O vacancy filled by one H in amorphous In2O3, average over sites | HSE (remark: a learned potential made the glass; not checked against measurements) | reaction energy per H for filling the vacancy from H2 gas (negative = favorable), charge state 0 when empty and +1 when filled, Fermi level at the CBM: -0.75 eV | reaction energy per H for filling the vacancy from H2 gas (negative = favorable), charge state +2 when empty and +1 when filled, Fermi level at the CBM: 0.25 eV
H_O in a-InGaZnO4 (cooling rate 270 K/ps), average over sites | HISS (remark: a learned potential made the glass; not checked against measurements) | reaction energy per H for filling the vacancy from H2 gas (negative = favorable), charge state 0 when empty and +1 when filled, Fermi level at the CBM: -0.22 eV | reaction energy per H for filling the vacancy from H2 gas (negative = favorable), charge state +2 when empty and +1 when filled, Fermi level at the CBM: -1.03 eV